Within one-shot HSE06 on r2SCAN+rVV10 orbitals and geometries, a free-standing (101) film of 6 cation layers cut from tetragonal (P42/nmc) ZrO2 (indexed on a 3.6 × 3.6 × 5.2 Å cell, bare, doped with 1 N for O and 1 F for O per 45 Å² cell, dopants in the outermost cation layer) (remark: the same calculation in r2SCAN+rVV10 missed its lab check) is found to have a segregation energy from the film's middle (negative if favorable) of -0.954 eV per N.